Task: estimate the ωB97X-D3(BJ) result for gaseous Ge(OEt)4⁺ (doublet, cation of: tetraethoxygermane).
Answer: zero-point energy 7.650 eV

Q: What does r2SCAN ΔSCF on r2SCAN+rVV10 geometries give for a surface Al atom (bonded to 3 O and F, and to Cl of the adsorbate; 3.0 Å below the adsorbate-free surface's top heavy atom) beside intact adsorbed TiCl4 on am-Al2O3 with a surface F concentration of 7.2 at./nm² (coverage 0.90 per nm²) (remark: its lab check passed, but had no case like this; one small patch, and a learned potential made the glass; the surface is metastable, as it has a lower form; partly dissociated, with a bond stretched by over 18%; a bond of the surface opens)?
A: The Al 2p3/2 relative binding energy (substrate line set to zero) is -0.02 eV, the initial-state contribution to the substrate-referenced aluminum 2p3/2 binding-energy shift is 0.04 eV and the final-state component of the Al 2p3/2 CLS (referenced to the substrate line) is -0.06 eV.

Q: What does r2SCAN + Landauer transport give for the antiphase boundary on (0 0 1) with displacement vector 1/2[1 0 0] in fluorite PtAl2 (remark: this method missed its lab check on pure metals' clean boundaries)?
A: The resistance-area product is 0.499 fΩ m², the mean electron reflection probability is 31.6 % and the Landauer conductance per unit cross-sectional area is 0.6332 ×10¹⁵ S/m².

Q: What does RPBE give for interstitially dissolved C at the 61.9° Σ17 asymmetric boundary between (1 -5 5) and (-7 -1 1) grain faces in bcc Mo (site ranked 34 of 64 from the most stable by a learned potential, 0.71 solute atoms per nm²) (remark: not checked against measurements; may depend on the cell's size)?
A: The energy of segregation from the most favorable bulk Mo site (negative for exothermic segregation) is -0.65 eV.

Q: What does r2SCAN+rVV10 give for single Li atom on free-standing monolayer 1H-WS2 with a V_WS3 vacancy complex (one W and three neighbouring S, cut from the upper face) (at the transition state for passing through)?
A: The z coordinate relative to the sheet's mid-plane is -0.70 Å, the net Bader charge of Li is 0.86 e, the atomic moment of lithium by Hirshfeld analysis is 0.03 μ_B, the total spin moment of the cell is 1 μ_B, the minimum Li–S distance is 2.21 Å and the minimum Li–W distance is 2.95 Å.

Q: What does HSE06 on r2SCAN+rVV10 geometries give for polar orthorhombic (Pca21) ZrO2 with Mg on 3.12% of the cation sites and compensating vacancies on 1.56% of the O sites (clamped to the polar phase's (001) plane at +3% biaxial strain, in its own lowest orientation, one quasi-random Zr31MgO63 cell) (remark: not checked against measurements)?
A: The calculated E_gap (counting any defect levels) is 5.20 eV.

Task: estimate the LAK on r2SCAN geometries result for an H atom (neighbours Zn at 1.61 Å (which has 3 O), In at 1.92 Å (5 O); nearest O at 2.33 and 2.62 Å) at interstitial H (charge -1; as H on metal; nearest metals Zn at 1.6 Å, In at 1.9 Å, Ga at 2.8 Å, In at 2.9 Å and In at 2.9 Å) in amorphous multicomponent oxide with In, Ga and Zn cations in a mole ratio of 1:2:1 (remark: such values missed their lab check, which had only other elements; a learned potential made the glass; usually not the lowest form at this charge).
Answer: quadrupolar coupling C_Q(²H) 0.076 MHz and quadrupole asymmetry parameter η 0.11

Q: What does DFT (r2SCAN) give for a Si-for-W substitution (SiW) in W2C (P-31m) (remark: not checked against measurements)?
A: The solution energy of Si relative to bulk Si and bulk W is 1.94 eV.

Q: What does transition-state theory on HSE06-D3(BJ)//r2SCAN+rVV10 give for the reaction O-H* + (O)2AlEt* → (O)3Al* + C2H6 (later ligand exchange; following O-H* + AlEt3 → O-AlEt2* + C2H6 and then O-H* + O-AlEt2* → (O)2AlEt* + C2H6; the grafted Al is bonded to two O of the surface) on amorphous SiO2 with 4.1 OH per nm² (1.45 nm² cell) (remark: r2SCAN+rVV10 missed its lab check on barriers; may be largely strain; one patch of a glass that a learned potential made)?
A: The log₁₀ of the first-order rate constant for barrier crossing at 100 °C, in s⁻¹ is -5.7, the log₁₀ of the first-order rate constant for barrier crossing at 200 °C, in s⁻¹ is -1.8, the log₁₀ of the first-order rate constant for barrier crossing at 300 °C, in s⁻¹ is 0.7 and the log₁₀ of the first-order rate constant for barrier crossing at 400 °C, in s⁻¹ is 2.4.

Q: What does ωB97M-V//ωB97X-D3(BJ) give for the electron-induced cleavage of a free ScCl3(OH2) molecule into neutral ScCl3, the H2O⁺ fragment ion and 2 outgoing electrons (remark: not checked against measurements)?
A: The Eth (thermochemical, 0 K) is 13.71 eV.

Task: estimate the r2SCAN+rVV10 result for a bilayer of α-In2Se3-type In2S3 (fourfold side down) on α-In2Se3-type In2S3 (fourfold side up) with its upper layer shifted 7/12 of the cell's long diagonal from AcBbA AcCbA stacking (sites lettered from the bottom, anions in capitals, AcBbA BaAcB is at 1/3) (remark: not checked against measurements; a layer's own planes slip at some shifts, so it may keep its form only by symmetry).
Answer: energy relative to AcBbA BaAcB stacking 15.35 meV per unit cell and perpendicular distance between facing atomic planes of neighbouring layers 3.071 Å

Q: What does RPBE//rev-vdW-DF2 give for the reaction Ru(Cp)* → Ru* + (Cp)* on Ru/Si-terminated CsCl-type RuSi(110) (remark: this method puts whole depositions too far uphill)?
A: The reaction energy E_rxn, non-interacting separate adsorbates is 2.01 eV.

Q: What does DFT (r2SCAN) give for the vacancy-Si pair (VO–SiGa) in ZnGaInO4 (P2/m) (Ga and Zn ordered in rows, charge +1, C1 but nearly Cs symmetry, local vibrational mode: the highest of 4, mainly a stretch of O-Si)?
A: The normalized kinetic energy distribution (KED) weight in the mode for a neighboring O atom 1.63 Å away from the defect's Si is 0.51, the fractional contribution of the defect's silicon atom to the kinetic energy of the mode is 0.41 and the normalized kinetic energy distribution (KED) weight in the mode for a neighboring O atom 1.64 Å away from the defect's Si is 0.04.

Q: What does r2SCAN on r2SCAN+rVV10 geometries give for a surface Ru atom (bonded to 6 Al and 4 Ru, and to 2 F of the adsorbate; 0.1 Å above the adsorbate-free surface's top heavy atom) beside reacted hexafluorobutadiene (split into 3 × F (on Al and Ru) and C4F3 (on Al and Ru)) on pristine RuAl(110) (coverage 1.00 per nm²) (remark: other products may be lower)?
A: The ground-state Bader charge of Ru is -0.94 e and the atoms-in-molecules (AIM) charge on Ru with the core vacancy present and its charge counted is -0.88 e.

Task: estimate the r2SCAN+rVV10//rev-vdW-DF2 result for the reaction SiH3Cl(g) → 3/4 Si(s) + 1/4 SiCl4(g) + 3/2 H2(g) (remark: not checked against measurements).
Answer: reaction energy from total electronic energies -0.18 eV, ΔG_rxn (200 °C, each gas at 1 bar) -0.50 eV, ΔG_rxn (300 °C, each gas at 1 bar) -0.56 eV and ΔG_rxn (400 °C, each gas at 1 bar) -0.62 eV

Q: What does transition-state theory on ωB97M-V//PBE0-D3(BJ) give for the gas-phase reaction Si3H8 + H2O → SiH(SiH3)2(OH) + H2 (remark: not checked against measurements; the barrier from the reactants' complex may be much higher)?
A: The log10 of the rate per molecule in s⁻¹ at a co-reactant partial pressure of 100 Pa and 200 °C is -13.7, the log10 of the rate per molecule in s⁻¹ at a co-reactant partial pressure of 100 Pa and 300 °C is -10.8 and the log10 of the rate per molecule in s⁻¹ at a co-reactant partial pressure of 100 Pa and 400 °C is -8.8.

Q: What does HSE06 on r2SCAN geometries give for a Zn atom (neighbours O at 1.98, 2.01, 2.03 and 2.05 Å; nearest metal Zn at 3.14 Å; 2.38 Å from the defect) at interstitial H (charge +1; as a hydroxyl; nearest metals Zn at 2.3 Å, Zn at 2.4 Å, Zn at 2.4 Å, In at 2.5 Å and Ga at 3.0 Å) in amorphous multicomponent oxide with In, Ga and Zn cations in a mole ratio of 4:2:3 (remark: such values missed their lab check; a learned potential made the glass)?
A: The ⁶⁷Zn quadrupolar coupling constant C_Q is -14.2 MHz and the quadrupole asymmetry parameter η is 0.46.

Task: estimate the r2SCAN+rVV10 result for a surface Ga atom (bonded to 4 N; 0.8 Å below the surface's top heavy atom; one of 6 alike) of pristine GaN(10-10).
Answer: Ga-N bond length (min) 1.88 Å and length of the longest gallium–nitrogen bond 2.03 Å

Task: estimate the CCSD(T)//ωB97X-D3(BJ) result for the PH3⁺ + Cu⁻ ion-pair channel in gas-phase electron–Cu(PH3) collisions (remark: not checked against measurements).
Answer: Eth (thermochemical, 0 K) 9.06 eV

Task: estimate the r2SCAN-D4//ωB97X-D3(BJ) result for the O-loss channel forming TeF2⁻ in DEA to gaseous TeOF2 (remark: not checked against measurements).
Answer: Eth (thermochemical, 0 K) 2.23 eV

Q: What does B2GP-PLYP-D3(BJ)//ωB97X-D3(BJ) give for the gas-phase dissociative electron attachment e⁻ + AlH2(NHMe) → AlH2 + NHMe⁻ (remark: not checked against measurements)?
A: The Eth (thermochemical, 0 K) is 3.97 eV.

Q: What does transition-state theory on rev-vdW-DF2//r2SCAN+rVV10 give for the reaction NH3(g) → NH2* + H* (dissociative adsorption; NH2 goes to the Ga atom and H to the N atom) at two bonded surface atoms (bare Ga and bare N) on clean (10-10)-oriented In0.25Ga0.75N surface (1.39 nm² cell) (remark: r2SCAN+rVV10 missed its lab check on barriers; one random arrangement of the alloy)?
A: The log₁₀ of the first-order rate constant for reaction from the adsorbed state, in s⁻¹, at 700 °C is 9.4, the log₁₀ of the first-order rate constant for reaction from the adsorbed state, in s⁻¹, at 900 °C is 10.1 and the log₁₀ of the first-order rate constant for reaction from the adsorbed state, in s⁻¹, at 1100 °C is 10.6.

Q: What does LC-ωPBE-D3(BJ)/SMD//B3LYP-D4 with no outer waters give for the aqueous conversion of [Co(C4H4O6)(H2O)4]⁺ (octahedral, singlet, ligand bound by 1 alcohol O and 1 carboxyl O, protonated at alcohol O and carboxyl O) to [Co(C4H5O6)(OH)(H2O)3]⁺ (octahedral, quintet, ligand bound by 1 alcohol OH and 1 carboxyl O, protonated at alcohol O, carboxyl O and coordinated alcohol O) (balanced by liquid water; ligand, in any protonation state: L-tartrate) (remark: not checked against measurements)?
A: The Gibbs energy change under standard-state conditions at 25 °C is 44.4 kJ/mol.

Q: What does PBEsol ΔSCF on r2SCAN+rVV10 geometries give for a surface O atom (bonded to S of the adsorbate; accepting an H bond from O; 0.9 Å above the adsorbate-free surface's top heavy atom) beside reacted SOCl2 (split into ClO2S (with O from the slab, on Hf) and Cl (on Hf)) on amorphous HfO2 with 6.7 OH per nm² (coverage 0.84 per nm²) (remark: its lab check passed, but had no case like this; one small patch, and a learned potential made the glass; other products may be lower)?
A: The O 1s BE (vs. E_vac of the adsorbate-free surface, one-point calibration to experiment) is 536.37 eV and the O 1s relative binding energy (substrate line set to zero) is 1.86 eV.

Task: estimate the rev-vdW-DF2 on r2SCAN+rVV10 geometries result for the reaction Si-O + HF → Si-F + H-O of one molecule with one Si-O bond in hydrogen-free silicon oxycarbide glass with 9 atomic percent carbon (simulated as Si42C10O64) (at one 1.61 Å bond picked as typical, with the attacked Si bonded to 4 O, and the leaving O to 2 Si at an angle of 122° to the bond) (remark: the same calculation in r2SCAN+rVV10 missed its lab check on reaction energies; the glass is a bond-switching model; the attacked bond doesn't fully break).
Answer: energy change on reaction, starting from the free gas and the gas-free glass (negative when favoured) 0.16 eV

Q: What does r2SCAN-D4//PBE0-D3(BJ) give for the gas-phase reaction Cd(OtBu)2 → Cd(OtBu) + OtBu (remark: not checked against measurements)?
A: The bond-breaking enthalpy at 298 K is 271.3 kJ/mol.

Q: What does LAK on r2SCAN geometries give for a Zn atom (bonded to 4 O; to 5 O without the defect; 2.50 Å from the defect) at an O vacancy (charge +2; the missing O was bonded to 2 Ga and 1 Zn; nearest metals Zn at 1.9 Å, Ga at 2.2 Å, Zn at 2.5 Å, Zn at 2.6 Å and Ga at 2.9 Å) in amorphous multicomponent oxide with In, Ga and Zn cations in a mole ratio of 1:1:2 (remark: such values missed their lab check; a learned potential made the glass; includes a lasting rearrangement of the glass)?
A: The ⁶⁷Zn quadrupolar coupling constant C_Q is 36.1 MHz.

Q: What does r2SCAN+rVV10//rev-vdW-DF2 give for the dissociation AlI* → Al* + I* on Al/Co-terminated CoAl(110) (remark: this method puts whole depositions too far uphill; the slab's lower magnetic state isn't used)?
A: The reaction energy E_rxn, non-interacting separate adsorbates is -0.18 eV.

Task: estimate the LAK + Boltzmann transport with a constant mean free path result for safflorite (CoAs2) (Pnnm) (r2SCAN structure, axes c < a < b) (remark: not checked against measurements).
Answer: orbital contribution to the transverse MR ratio (3-axis avg., B·λ = 100 T·nm) 0.26 %, orbital contribution to the transverse MR ratio (3-axis avg., B·λ = 1000 T·nm) 14 %, orbital Δρ∥/ρ0 averaged over three axes at Bℓ = 100 T·nm 0.18 % and orbital Δρ∥/ρ0 averaged over three axes at Bℓ = 1000 T·nm 11 %

Q: What does hybrid DFT (HSE06) give for interstitial H in cubic Y2O3 (Ia-3) (charge 0, spin 1/2, about C3 symmetry, nucleus: O with 4 Y at 2.26 to 2.32 Å and 1 H at 2.44 Å, 2.44 Å from the atom with the most spin, mean of 3 alike) (remark: this charge is never the stable one)?
A: The a_iso(¹⁷O) is -19.1 MHz, the anisotropic ¹⁷O hyperfine coupling constant b (A∥ = a + 2b) is -12.2 MHz, the oxygen-17 quadrupole coupling constant (QCC) is -1.08 MHz, the η is 0.68, the Voronoi spin population of the atom is 0.070 electrons and the PAW-sphere s spin population of the atom is 0.003 electrons.

Q: What does optB88-vdW//rev-vdW-DF2 give for SiF2N(CH3)2 adspecies on the Si-terminated (011) surface of IrSi (cell axes b < a < c) (remark: the same calculation in rev-vdW-DF2 missed its lab check)?
A: The formation energy referenced to gas-phase CH4, NH3, SiH4, HF and H2 is -3.66 eV.

Q: What does r2SCAN+rVV10 give for BuOH adsorbed on Ru(0001), with a full layer of H in fcc hollows (coverage 0.99 per nm², intact)?
A: The nearest nonbonded approach of adsorbate H to surface Ru is 2.94 Å.